Computed values

trigonal In5AlN5As in P3m1, neutral In vacancy defect (Vac_{In}) (site 4 of 5), 36-atom supercell, referenced to the pure elements | r²SCAN (remark: doubtful: a label or description may not fit the structure that was computed) | formation energy: -0.58 eV
tetragonal Ti4WRh3 in P4/mmm | PBEsol | density of states within about 0.4 eV of the Fermi level: 0.925 states/eV per atom
In5Al3Sb8 in Pm | LDA | computed gap between filled and empty levels: 0.056 eV
2H-CrS2 in P63/mmc, neutral Cr vacancy, 24-atom cell, Cr-rich | TPSS (remark: doubtful: it includes the strain energy of another functional's geometry) | formation energy: 5.03 eV
monoclinic CoPtSi2 in P21 | MACE-MPA-0 (machine-learned potential) | formation energy: -0.47 eV per atom
rhombohedral TaW2Mo2 (0001) in R-3m, 4.6 Å slab | HSE03 | work function: 3.88 eV
orthorhombic Ca3Ga2Ge2 in Immm | HSE06 (remark: doubtful: it includes the strain energy of another functional's geometry) | formation energy: -0.63 eV per atom
cubic RhPdNiAl in F-43m, neutral Ni on the Pd site (Ni_{Pd}), 32-atom supercell, referenced to the pure elements | r2SCAN+rVV10 (remark: doubtful: it includes the strain energy of another functional's geometry) | formation energy: 0.34 eV
hexagonal ZrS2 in P63mc, Hf incorporated on the Zr sublattice (Hf_{Zr}), 1 of 8 replaced | PET-OMat-S+D3(BJ) (machine-learned potential) | substitution energy: -0.10 eV
monoclinic Pt4NiCu5 in C2/m | r²SCAN | density of states within about 0.2 eV of the Fermi level: 0.593 states/eV per atom | spin polarisation near the Fermi level: -29.75 % | largest spin moment on one atom: 0.935 μB
Hf6Zr2N in Fm-3m, (111) surface, 20.6 Å film | HSE06 | density of states within about 0.2 eV of the Fermi level: 0.844 states/eV per atom
orthorhombic InAlPAs in I212121, Se incorporated on the As sublattice (Se_{As}), 1 of 10 replaced | HSE06 | computed widest gap near the Fermi level: 1.954 eV | computed gap between filled and empty levels: 0.000 eV